Calculated properties

crystal & space group & case & method & cell volume per atom [A^3/atom] \\
\hline
InYSeS & R3m, No. 160 & - & r²SCAN+rVV10 & 27 \\
BaSb$_2$F$_{12}$ & P-1, No. 2 & - & r²SCAN+rVV10 & 14 \\
BaLaMn2O6 & P4/mmm & - & r²SCAN+U & 12 \\
PdGeSi (Si fraction 0.25) & Pnma, No. 62 & randomly substituted solid solution & r²SCAN & 16 \\